DFT results

| Crystal | Case | Method | Remark | O K-edge absorption threshold (taken at a cross-section of 0.25 Mb) [eV] | O K-edge XAS intensity-weighted average energy (IWAE, 528–548 eV) [eV] | Oxygen K-edge absorption peak energy (1st of 3 peaks) [eV] | hν at the 2nd of 3 O K-edge absorption maxima [eV] | hν at O K-edge XAS peak 3 of 3 [eV] |
|---|---|---|---|---|---|---|---|---|
| amorphous InGaZnO4 of low density (5.24 g/cm³) | O atom (of a hydroxyl; neighbours Zn at 1.97 Å (which has 4 O), Zn at 2.17 Å (4 O), In at 2.20 Å (5 O); H at 0.970 Å; 0.97 Å from the defect) at interstitial H (charge +1; as a hydroxyl; nearest metals Zn at 2.4 Å, In at 2.6 Å, Zn at 2.6 Å, Zn at 2.8 Å and In at 2.9 Å), 1 eV broadening, energy scale calibrated to ZnO's measured peak | r²SCAN with half a core hole | such values missed their lab check; a learned potential made the glass | 534.01 | 540.12 | 536.9 | 541.6 | 546.9 |
| amorphous phase of In-Ga-Zn-O with 3:1:2 cation stoichiometry | O atom (neighbours Ga at 1.83 Å (which has 4 O), Ga at 2.02 Å (4 O), Zn at 2.12 Å (4 O), In at 2.14 Å (5 O); 1.69 Å from the defect) at an O vacancy (charge +2; the missing O was bonded to 1 In, 1 Ga and 2 Zn; nearest metals Ga at 1.9 Å, In at 2.4 Å, Zn at 2.4 Å, Zn at 2.9 Å and Zn at 3.0 Å), 1 eV broadening, energy scale calibrated to ZnO's measured peak | r²SCAN with a full core hole | such values missed their lab check; a learned potential made the glass; includes a lasting rearrangement of the glass | 532.68 | 538.94 | 535.5 | 540.7 | 547.3 |